DFT results

1. NbIr6Ge6 (space group P6/mmm): DFT (PBEsol) DOS within ~0.4 eV of E_F 0.419 states/eV per atom
2. alpha-gallium oxide (space group #167), +2.4% uniaxial strain along [11-20]: vdW-DF-cx (remark: doubtful) harmonic mean of the directional hole effective masses 1.335 m0
3. trigonal Ge2Sc2Se5 (space group #164): r2SCAN+rVV10 density 4.971 g/cm^3, ⟨d_NN⟩ 2.709 Å, lattice parameter a 3.911 Å, c 15.88 Å, average of the 6 shortest interatomic distances from the Sc site 2.742 Å
4. Hf3GeO8 (space group P2/m): LAK (remark: doubtful: it includes the strain energy of another functional's geometry) E_f -3.39 eV per atom
5. Y3AsSe3 (space group R3m): WC DOS within ~0.2 eV of E_F 0.837 states/eV per atom
6. orthorhombic HfTa3NbC5 (space group #44), +1.5% biaxial strain in the (001) plane: DFT (PBE) DOS within ~0.2 eV of E_F 0.293 states/eV per atom, energy relative to the unstrained structure 10.01 meV atom⁻¹, avg. in-plane stress (+ = tension) 9.195 GPa
7. trigonal InGaAlAs3 (space group #156): DFT (PBEsol) volume per atom 24.6 Å^3/atom
8. W3S4Se2, two-dimensional (2D) nanosheet, +1.5% uniaxial strain along a shortest lattice vector: DFT (PBEsol) (remark: doubtful) conduction band minimum below the vacuum level 3.51 eV